Calculated properties

We ran PBEsol on ordered Zn0.25Cd0.75S0.75Se0.25 (P1) (P1-type order, 42% pairs of dissimilar atoms) and found that its density is 4.970 g/cm³, its mean distance to the nearest neighbour is 2.439 Å, its lattice constant a is 7.815 Å, its lattice constant b is 7.816 Å and its lattice constant c is 8.190 Å.

When BaSrHf2O6 (Amm2) is calculated with PBEsol, the density is 8.050 g/cm³, the mean distance to the nearest neighbour is 2.192 Å, the lattice constant a is 7.866 Å, the lattice constant b is 3.229 Å, the lattice constant c is 11.01 Å and the mean distance from the Hf site to its 6 nearest neighbours is 2.111 Å.